Formula & Space group & System & Theory & Result \\
\hline
Ba$_{2}$ScBiN$_{6}$ & P4/mmm, no. 123 & 2/2 superlattice & PBEsol & formation energy per atom 0.4 eV atom⁻¹ \\
C49 zirconium disilicide & - & - & vdW-DF2 & DOS within ~0.4 eV of E$_{F}$ 0.275 states/eV per atom \\